Simulation summary

With PBEsol, we obtain for tetragonal Mn$_3$BeTe$_4$ (space group P$\bar{4}$m2) (uniaxial strain ∥ [110]: +2.25%) a mean electron effective mass of 4.62 m_e.